Computed values

Formula, Case, Method, Remark, Log10 of the uptake rate on Ru(0001) over that on AlN (150 °C), Log10 of the uptake rate on Ru(0001) over that on AlN (250 °C), Log10 of the uptake rate on Ru(0001) over that on AlN (350 °C)
"clean Ru(0001) versus NH2/NH3-terminated AlN(0001) (3:1 ratio, all topmost Al atoms capped)", "initial uptake of tricarbonyl(trimethylenemethane)ruthenium after the inhibitor 3-hexyne (100 Pa; a full layer wherever it stays), precursor pressure of 10 Pa", transition-state theory on optB88-vdW//r²SCAN+rVV10 (no better than guessing on published processes), "r2SCAN+rVV10 missed its lab check on sticking probabilities; first steps on ideal surfaces, not a film's selectivity; this approach missed its lab check on selectivity; uptake on AlN may be too low; uptake on Ru(0001) is rough", -5.1, -4.4, -3.9